Computed values

CrS [P63/mmc], +2.4% biaxial strain in the (0001) plane, other dimensions held / r²SCAN / net spin moment: 0.00 μ_B/atom
Sc3Te2S2 [C2/m] / N12 / density of states N(E) averaged over approximately EF ± 0.2 eV: 0.476 states/eV per atom
LaInTeSe [Pm, No. 6] / HSE06 / density ρ: 6.600 g/cm3 / mean NN distance: 2.912 Å / length of lattice vector a: 4.299 Å / unit-cell edge length b: 13.73 Å / c lattice constant: 6.250 Å / lattice parameter β (conventional cell): 109.7 degrees
YOs3B2 [P6/mmm, No. 191] / PBEsol / formation energy from the elements: -0.33 eV atom⁻¹
C6H8Br2N2Ni [P2/c, No. 13] / LDA (remark: doubtful) / direction-averaged hole mass mh (harmonic mean): 2.799 m_0
B5N4P [Imm2, No. 44] / GFN1-xTB (tight binding) / V/N: 7.0 Å³ per atom
Mg3Sn4GeO8 [Pm], at 4.5 GPa / HSE06 / theoretical direct band gap: 1.113 eV
double perovskite LiLa2TaO6, at a pressure of 3 GPa / r²SCAN / theoretical bandgap energy: 4.45 eV
dinickel phosphide (Ni2P) [P4_2/mnm, No. 136] / RPA@r²SCAN / formation energy from the elements: -0.01 eV atom⁻¹ [measured: Ni2P (P-62m): formation enthalpy -0.636 eV/atom (298 K)]
chalcopyrite ZnSnAs2 [I-42d] / HSEsol / theoretical bandgap energy: 0.59 eV [measured: band gap 0.7 eV]
Zr2Te [Cmcm, No. 63], +3% (010) biaxial strain / PBEsol / density of states N(E) averaged over approximately EF ± 0.2 eV: 0.789 states/eV per atom / strain energy: 20.64 meV per atom / average in-plane stress (tensile positive): 4.865 GPa
Zr3Si4C7 [R3m, No. 160] / SevenNet-0 (machine-learned potential) / lowest zone-center optical phonon frequency (negative if imaginary): 40.54 1/cm
Sc3Ga2N5 [I-4m2], -2.4% biaxial strain in the (001) plane / r²SCAN / perpendicular strain ε⊥ along the (001) normal: 2.805 %
V4Mo3Ru [P4/mmm, No. 123] / PBEsol / V/N: 13.8 Å³ per atom
SrFeAl2 [Cmcm, No. 63] / PBEsol (remark: not the ground state) / incompressibility: 51 GPa
tin selenide (SnSe) [P6_3/mmc, No. 194] / LDA / formation energy from the elements: -0.36 eV atom⁻¹ [measured: SnSe (SOL-B): formation enthalpy -22.6 kcal/mol (298 K)]